Computed values

Compound & Symmetry & Functional & Remark & Lowest optical phonon at the zone centre (negative if imaginary) [cm⁻¹] \\
\hline
HfMgSc & P4/nmm & DFT-PBEsol & - & 64.65 \\
Mg3Pt2Zr & Pmc21 & PET-OMat-S (machine-learned potential) & - & 39.82 \\
AgPdSc2 & Fm-3m & DFT-PBEsol & - & 65.52 \\
MnPd3Al4 & P4/mmm & MACE-MPA-0 (machine-learned potential) & - & 69.14 \\
MgSrZn2 & R-3m & DFT-PBEsol & - & 79.34 \\
AsSc3Te2 & C2/c & PET-OMAD-S (machine-learned potential) & - & 66.20 \\
CoCu5Ni2 & R3m & DFT-PBEsol & - & 49.55 \\
Cl2Fr4O & I4/mmm & DFT-PBEsol & - & -26.65 \\
CrN5Ti4 & I4/mmm & DFT-PBEsol & not the ground state & 141.7 \\
PdV5 & C2/m & DFT-PBEsol & - & 150.8 \\
BInP2 & R3m & PET-MAD-S 1.6 (machine-learned potential) & - & 42.04 \\
Cl4CsCu2Tl & I222 & DFT-PBEsol & - & 23.19 \\